{"compound": "AgLaSSrTe2", "space_group": "Cmcm, #63", "method": "r²SCAN+rVV10", "energy of formation [eV/atom]": -1.62}
{"compound": "Al2B28Ga", "space_group": "P1, #1", "method": "r2SCAN", "energy of formation [eV/atom]": -0.02}
{"compound": "CuHf4Zr", "space_group": "P4/mmm, #123", "method": "r2SCAN", "energy of formation [eV/atom]": -0.03}
{"compound": "PaSc2Te6Tl3", "space_group": "C2/m, #12", "method": "r²SCAN+rVV10", "energy of formation [eV/atom]": -0.95}
{"compound": "AgBaLaSe2Te", "space_group": "Cmcm, #63", "method": "r²SCAN+rVV10", "energy of formation [eV/atom]": -1.73}
{"compound": "AsLa8P3Se4", "space_group": "R-3m, #166", "method": "r²SCAN+rVV10", "energy of formation [eV/atom]": -2.12}
{"compound": "Sr2FeNbO6", "space_group": "P4/mmm", "method": "r²SCAN+U", "energy of formation [eV/atom]": -2.92}
{"compound": "In3La12Y", "space_group": "P4/mmm, #123", "method": "r2SCAN", "energy of formation [eV/atom]": -0.28}